corundum (aluminum oxide), defect pair of a native oxygen interstitial and a native oxygen interstitial, charge +2, spin 1, about C1 symmetry, nucleus: O with 3 Al at 1.86 to 2.16 Å and 1 O at 2.07 Å, with the most spin / DD-PBE0 on HSE06 geometries / a_iso(¹⁷O): -30.0 MHz / electron–nuclear dipolar coupling constant T for ¹⁷O (A∥ = A_iso + 2T): -57.2 MHz / quadrupolar coupling constant χ of oxygen-17: -11.3 MHz / spin-up minus spin-down electron count in the atom's Voronoi cell: 0.716 electrons
amorphous InGaZnO4 of low density (4.75 g/cm³), O atom (bonded to 1 In, 1 Ga and 2 Zn at 1.90 to 2.17 Å), defect-free, quenched sample 1 / r2SCAN (remark: such values missed their lab check; a learned potential made the glass) / C_Q(¹⁷O): 2.18 MHz / η (EFG): 0.72
monoclinic Al7 In1 N8 (Cm), lead-on-indium substitution, ordered alloy / r2SCAN / number of unpaired electrons per defect of charge +1: 0.0 / number of unpaired electrons per defect of charge 0: 1 / number of unpaired electrons per defect of charge -1: 0.0 / local magnetic moment on the Pb atom in charge state 0, within its PAW sphere: 0.14 μ_B
reaction Ru(acac)3(g) + 19/2 O3(g) → Ru(s) + 9 CO2(g) + 6 CO(g) + 21/2 H2O(g), acac: acetylacetonate / RPBE//rev-vdW-DF2 (remark: this method missed its lab check, putting depositions too far uphill) / ΔE_elec of reaction: -66.83 eV / ΔG_rxn (200 °C, each gas at 1 bar): -77.60 eV / ΔG_rxn (300 °C, each gas at 1 bar): -79.81 eV / ΔG_rxn (400 °C, each gas at 1 bar): -81.98 eV
amorphous Si3N4 with NH2 and NH surface densities of 4.3 and 4.3 nm⁻², respectively, surface Si atom (bonded to 4 N, and to O of the adsorbate; 1.7 Å below the adsorbate-free surface's top heavy atom) beside intact adsorbed O3, coverage 0.86 × 10¹⁴ cm⁻² / r2SCAN ΔSCF on r2SCAN+rVV10 geometries (remark: its lab check passed, but had no case like this; one small patch, and a learned potential made the glass; the surface is metastable, as it has a lower form; at best metastable, as a reacted form is lower) / Si 2p3/2 core ionization energy (relative to the vacuum level of the surface with no adsorbate, calibrated using one experimental peak): 105.62 eV / XPS chemical shift of Si 2p3/2 from the substrate component: 0.38 eV / initial-state term of ΔEB(Si 2p3/2) relative to the substrate line: 0.36 eV / core-hole screening contribution to the Si 2p3/2 BE shift relative to the substrate signal: 0.02 eV
1,3-dimethylimidazol-2-ylidene adsorbed on bare W(110), coverage 0.88 per nm², intact / vdW-DF2 / shortest C-W bond length between adsorbate and surface: 2.17 Å
the aqueous equilibrium [SiO(OH)3]⁻ + C2H5NO2 ⇌ [Si(C2H4NO2)(OH)4]⁻, ligand, in any protonation state: glycinate / PBE0-D3(BJ)/SMD//B3LYP-D4 with 12 explicit outer waters (remark: not checked against measurements, and ωB97M-V/SMD's mean absolute error on binding constants is 1.8 log units) / log K at 25 °C: -8.3
compacted SiO2 glass, one CO2 molecule, static, min.-energy site, 1 cell, d(center–nearest atom) = 3.02 Å in pristine glass, min. contact d(O···O) = 2.68 Å / r2SCAN+rVV10 (remark: the glass is a bond-switching model) / net Bader charge on the molecule: -0.02 e / internuclear distance of the longest bond in the molecule: 1.168 Å / maximum displacement magnitude among the glass matrix atoms: 0.29 Å / deformation energy of the glass: 0.09 eV
gas-phase reaction SbBr3 + NH3 → SbBr2(NH2) + HBr / transition-state theory on ωB97M-V (remark: not checked against measurements; the saddle lies below the separated products; the barrier from the reactants' complex may be much higher) / lg(k′/s⁻¹) at 200 °C and 100 Pa coreactant partial pressure, pseudo-first-order: -3.3 / lg(k′/s⁻¹) at 300 °C and 100 Pa coreactant partial pressure, pseudo-first-order: -2.2 / lg(k′/s⁻¹) at 400 °C and 100 Pa coreactant partial pressure, pseudo-first-order: -1.4
isolated neutral Rh–Cd diatomic system, lowest electronic state found, relative to the separated-atom limit / scalar-relativistic LDA (remark: not checked against measurements) / V(r = 0.35 Å): 8457.8 eV / V(r = 0.4 Å): 5800.2 eV / V(r = 0.45 Å): 4155.0 eV / V(r = 0.5 Å): 3078.0 eV / V(r = 0.6 Å): 1754.6 eV / V(r = 0.7 Å): 1002.9 eV
OH_Te defect in free-standing single-layer 2H-MoTe2 / HSE06 (remark: the same atoms are lower as another defect; not checked against measurements) / formation energy when neutral (from O2 gas, H2 gas and solid Te): -0.80 eV
wurtzite aluminum nitride (P63mc), defect pair of an yttrium-on-aluminum substitution and the aluminum vacancy, spin magnetic moments of 2 and 3 μB in charge states +1 and 0, respectively, metastable in charge state 0 / r2SCAN (remark: the same atoms are lower as another defect; a lower electronic state was found; such barriers missed their lab check, and real ones can be far lower) / Eb (Marcus), electron capture, q = +1: 0.23 eV / Marcus hole-capture barrier, q = 0: 0.52 eV
additional aluminum atom in the amorphous W2C matrix, inserted into the largest voids, then relaxed, average over sites / r2SCAN (remark: a learned potential made the glass) / net Bader charge on Al in the relaxed resting position: 2.11 e / V_Bader(Al) at the energy minimum: 4.8 Å³ / magnetic moment on Al at its relaxed site: 0.0 μ_B / equilibrium distance between Al and the closest atom: 2.03 Å
Ga2O3 (amorphous), O atom (bonded to 3 Ga; 3.44 Å from the defect) at an O vacancy holding one H (charge +1; as H on metal; the missing O was bonded to 3 Ga; nearest metals Ga at 1.7 Å, Ga at 1.8 Å, Ga at 2.4 Å, Ga at 3.0 Å and Ga at 3.1 Å) / HSE06 on r2SCAN geometries (remark: such values missed their lab check; a learned potential made the glass; includes a lasting rearrangement of the glass) / C_Q(¹⁷O): 3.74 MHz
HCHO* on Ir(211) / detailed balance with unit sticking on r2SCAN+rVV10//rev-vdW-DF2 (remark: the same calculation in rev-vdW-DF2 missed its lab check on binding energies) / desorption rate constant at 200 °C, log10(k/s⁻¹): -4.1 / desorption rate constant at 300 °C, log10(k/s⁻¹): -0.4 / desorption rate constant at 400 °C, log10(k/s⁻¹): 2.1
zinc-blende SiGe, defect pair of the germanium vacancy and a fluorine interstitial, an ordered alloy, charge -1, spin 1, about Cs symmetry, nucleus: Si with 4 Ge at 2.40 Å, 6.09 Å from the atom with the most spin, mean of 2 alike / PBEsol on HSE06 geometries (remark: the isotropic part lacks core polarization) / isotropic HFCC of ²⁹Si: -7.30 MHz / A_dip(²⁹Si) (A∥ = A_iso + 2A_dip): -0.72 MHz
Ni occupying the Al sublattice at the Σ9 (221)[1-10] symmetric tilt boundary of CsCl-structured NiAl, number of solute atoms per unit GB area = 1.35 nm⁻² / PBEsol + Landauer transport (remark: the same calculation in r2SCAN missed its lab check on pure metals' clean boundaries; a lower structure may exist; may not be converged) / solute contribution to the specific grain boundary resistance: 0.070 fΩ m² / specific resistance (resistance × area): 1.13 fΩ m² / electron reflection coefficient R (mean): 54.6 % / Landauer conductance divided by cross-sectional area: 0.4835 ×10¹⁵ S/m²
amorphous In-Zn oxide (In:Zn = 2:1), In atom (bonded to 4 O and 1 H; to 5 O without the defect; 1.96 Å from the defect) at interstitial H (charge -1; as H on metal; nearest metals Zn at 1.7 Å, In at 2.0 Å, Zn at 2.7 Å, In at 2.8 Å and In at 3.2 Å) / r2SCAN (remark: such values missed their lab check, which had only other elements; a learned potential made the glass; usually not the lowest form at this charge) / ¹¹⁵In C_Q: -213 MHz / η (EFG): 0.17
a-In-Ga-O (cation ratio In:Ga = 1:2), Ga atom (bonded to 4 O; to 5 O without the defect; 3.67 Å from the defect) at an O vacancy holding two H (charge +2; as one H on metal and a hydroxyl; the missing O was bonded to 4 Ga; nearest metals Ga at 1.8 Å, Ga at 2.0 Å, Ga at 2.2 Å, Ga at 2.2 Å and Ga at 3.3 Å) / r2SCAN (remark: not checked against measurements; a learned potential made the glass; without the cell's charged background, about 0.2 eV higher per unit of positive charge; with the core hole its sign may differ) / initial-state Ga 1s binding energy relative to the average for gallium in the defect-free film: 0.54 eV / change in the atom's initial-state Ga 1s binding energy on introducing the defect: 0.38 eV
gas-phase dissociative electron attachment e⁻ + Hf(NMe2) → Hf + NMe2⁻ / CCSD(T)//ωB97X-D3(BJ) (remark: not checked against measurements; an atom's spin-orbit lowering may be too small) / thermodynamic threshold energy at 0 K: 3.51 eV
hydroxylated m-ZrO2(-111) with 4.5 bridging OH/nm², H2 adsorbed on a full inhibitor layer of bis(dimethylamino)dimethylsilane (bound by SiMe2(NMe2)2 + H* → SiC4H12N* + C2H7N; 2.3 per nm²), 1.33 nm² of surface per supercell / rev-vdW-DF2//r2SCAN+rVV10 (remark: r2SCAN+rVV10 missed its lab check on layers' densities and losses) / non-dissociative adsorption energy (negative if bound): -0.08 eV
C-substituted GaAs (F-43m, 3.7% C occupancy on the As site, 8.1×10²⁰ cm⁻³), periodically repeated neutral dopants, lattice constants fixed at the undoped r2SCAN values, no SOC / HSE06 on r2SCAN geometries (remark: this method missed its lab check) / calculated bandgap shift upon doping, measured between the host-like band edges: -0.254 eV
bare copper(111), reaction [C2H5S]* + HfCp(NMe2)3 → NMe2* + [C2H5S]Hf(C5H5)(NMe2)2 (HfCp(NMe2)3 = (cyclopentadienyl)tris(dimethylamido)hafnium) at a full inhibitor layer of ethanethiol (bound by EtSH → C2H5S* + ½ H2; 6.1 per nm²), less one molecule per cell,, 1.48 nm² surface unit cell, gas-phase pressure of 10 Pa / transition-state theory on optB88-vdW//r2SCAN+rVV10 (remark: not checked against measurements; from a constrained structure, not a true saddle; the separated products may be too high; with estimated vibrations) / log10 of the net turnover frequency in s⁻¹ at 150 °C, neglecting competing reactions: -23.6 / log10 of the net turnover frequency in s⁻¹ at 250 °C, neglecting competing reactions: -19.6 / log10 of the net turnover frequency in s⁻¹ at 350 °C, neglecting competing reactions: -16.9
short-circuited Cu(110)/Hf0.5Zr0.5O2(001)/Cu(110) capacitor with a polar Pca2_1 film, 8 cation layers thick, ordered alloy, fcc Cu strained to match the film, abrupt interfaces, single domain, polarization relative to cubic fluorite / r2SCAN+rVV10 (remark: not checked against measurements) / normalized out-of-plane polarization P/P_bulk in the middle of the film: 108 %
CuAl2 (I4/mcm), interstitial F, θ phase structure, 96-site supercell / r2SCAN (remark: not checked against measurements) / site preference energy (by which it's more stable than F off-centre on a vacant Al site, in the Al-rich limit): 0.65 eV / site preference energy (by which it's more stable than F off-centre on a vacant Cu site, in the Al-rich limit): 0.92 eV
reaction of [B(OH)4]⁻ with H4SiO4 in water to give [B(H3SiO4)(OH)3]⁻ and H2O, ligand, in any protonation state: silicate / DLPNO-CCSD(T)/CBS//B3LYP-D4 plus ωB97M-V/SMD solvation with no outer waters (remark: not checked against measurements, and ωB97M-V/SMD's mean absolute error on binding constants is 8.1 log units) / log K at 25 °C: 2.2
amorphous multicomponent oxide with In, Ga and Zn cations in a mole ratio of 2:1:1, O atom (neighbours Ga at 1.84 Å (which has 4 O), In at 2.15 Å (5 O), In at 2.16 Å (6 O); 3.11 Å from the defect) at an O vacancy holding one H (charge -1; as H on metal; the missing O was bonded to 2 In and 1 Ga; nearest metals Ga at 1.5 Å, In at 1.7 Å, In at 2.3 Å, Ga at 3.8 Å and In at 3.9 Å) / HSE06 ΔSCF on r2SCAN geometries (remark: not checked against measurements; a learned potential made the glass; metals trap two of the electrons, and in HSE06 such forms are almost never as stable as charge +1; without the cell's charged background, about 0.2 eV higher per unit of positive charge) / XPS chemical shift ΔEb of the O 1s level relative to its mean in the defect-free film: -0.23 eV
dissociative ionization of gas-phase MgCl(NH2) by electron impact to give Mg(NH2)⁺ + Cl + 2e⁻ / ωB97M-V//ωB97X-D3(BJ) (remark: not checked against measurements) / thermodynamic threshold energy at 0 K: 11.92 eV
ligand-transfer intermediate in the gas-phase reaction WOF4 + Al(CH3)3 → WO(CH3)F3 + Al(CH3)2F, singlet, with both the reactant and the product bonds / ωB97M-V//ωB97X-D3(BJ) (ωB97X-V for some structures) (remark: not checked against measurements) / H(298 K) − ΣH(free reactants, 298 K): -72.0 kJ/mol
gaseous SiH2I, name: iodosilyl radical / r2SCAN-D4//ωB97X-D3(BJ) / first adiabatic ionization energy: 7.79 eV
gaseous InF3(CO)⁺, doublet, rearranged, cation of: carbonyltrifluoroindium / ωB97X-D3(BJ) / shortest In–F distance: 1.863 Å / In–C distance: 3.442 Å
CF2 on an initially clean (100) surface of MgO, coverage 0.71 per nm², reacted: split into CO (with O from the surface, on Mg) and 2 × F (on Mg), 2 C-F bonds opened / RPBE-D3//r2SCAN+rVV10 (remark: not checked against measurements; other products may be lower) / reactive adsorption energy from the gas (negative if exothermic): -3.67 eV